Simulation summary

DFT-PBEsol run on Hf2TiC3 (I4/mmm, No. 139), point defect C_i^0, 30-atom simulation cell finished: density of states N(E) averaged over approximately EF ± 0.4 eV = 0.189 states/eV per atom
DFT-PBE run on Ge4SiC3 (P3m1, No. 156) finished: lattice parameter a = 3.372 angstrom, c = 11.77 angstrom, density ρ = 5.083 g/cc, average nearest-neighbor distance = 1.986 angstrom, minimum nearest-neighbour distance = 1.568 angstrom
DFT-r2SCAN run on Si2GeO6 (C2), neutral F interstitial, 36-atom cell finished: total spin moment per cell = 1 μ_B, highest spin moment of any atom = 0.500 μ_B
SevenNet-0 (machine-learned potential) run on GaB6As (C2, No. 5), point defect O_i^0, supercell size: 32 atoms, reference: pure elements finished: ΔEf = -1.60 eV